Calculated properties

When Be2 Ir1 in Cmcm is calculated with r2SCAN+rVV10, the formation enthalpy is -0.59 eV/atom.